First-principles data

compound & symmetry & system & theory & computed band gap [eV] \\
\hline
La2GeI2 & R-3m & - & HSE06+D3 & 0.8 \\
NiCoLa2O5 & P-1 & - & HISS & 3.3 \\
NiCuZr4 & I422 & - & LDA & 0.0 \\
Sn4AuRb3(100) surface & Pmmn & film 17.7 angstroms in thickness & HSE06 & 0.5 \\